Calculated properties

LAK ΔSCF on r2SCAN geometries run on amorphous InGaZnO4 of low density (5.53 g/cm³), O atom (of a hydroxyl; neighbours Zn at 2.05 Å (which has 4 O), In at 2.12 Å (5 O); H at 0.967 Å; 0.97 Å from the defect) at interstitial H (charge +1; as a hydroxyl; nearest metals In at 2.5 Å, Zn at 2.6 Å, Zn at 2.8 Å, Ga at 2.9 Å and Zn at 3.2 Å) (remark: a learned potential made the glass; without the cell's charged background, about 0.2 eV higher per unit of positive charge) finished: core-electron binding energy shift ΔCEBE of O 1s from the O mean in the defect-free film = 1.47 eV
transition-state theory on rev-vdW-DF2//r2SCAN+rVV10 run on amorphous SiO2 with 4.1×10¹⁴ OH/cm², bis(tert-butylimido)bis(dimethylamido)molybdenum adsorbed on a full inhibitor layer of acetic acid (bound by AcOH + OH* → C2H3O2* + H2O; 3.4 per nm²), less one molecule per cell,, in-plane cell area 1.45 nm² (remark: not checked against measurements; one patch of a glass that a learned potential made; the slab has a lower form; with estimated vibrations) finished: Arrhenius activation energy of molecular desorption at 250 °C = 0.70 eV, common logarithm of k_des in s⁻¹ for the molecularly adsorbed species leaving intact at 150 °C = 11.3, common logarithm of k_des in s⁻¹ for the molecularly adsorbed species leaving intact at 250 °C = 13.0